tetragonal magnesium zinc chromium nitride (Mg₂ZnCrN₄) (space group I4̄2m) by r2SCAN -> electron effective mass 0.93 electron masses
triclinic indium chromium titanium fluoride (In₂CrTiF₈) (space group P1̄) by r²SCAN+U+rVV10 -> electron effective mass 3.90 electron masses
monoclinic sodium praseodymium samarium selenide (Na₂PrSmSe₄) (space group P2/m) by r²SCAN+rVV10 -> electron effective mass 0.52 electron masses
rhombohedral indium aluminum chromium oxide (InAlCr₂O₆) (space group R3) by r²SCAN+U -> electron effective mass 2.30 electron masses
triclinic C₂₀H₁₄N₄O₄ (space group P1̄) by r²SCAN+rVV10 -> electron effective mass 2.90 electron masses
rhombohedral MgSi(BO₃)₂ (space group R3̄) by r2SCAN -> electron effective mass 1.30 electron masses
cubic francium potassium scandium fluoride (Fr₂KScF₆) (space group Fm3̄m) by r2SCAN -> electron effective mass 0.42 electron masses
C9H9N3O6 (space group P-1) by r²SCAN+rVV10 -> electron effective mass 4.10 electron masses
monoclinic sodium lithium copper bromide (NaLiCuBr₃) (space group P2₁/m) by r2SCAN -> electron effective mass 0.43 electron masses
chlorapatite (Ca₅(PO₄)₃Cl) (space group P6₃/m) by r2SCAN -> electron effective mass 0.55 electron masses
tetragonal In₂SbP (space group I4̄2d) by r²SCAN+rVV10 -> electron effective mass 0.04 electron masses
rhombohedral rubidium sodium indium bromide (RbNaIn₂Br₆) (space group R3) by r²SCAN+rVV10 -> electron effective mass 0.58 electron masses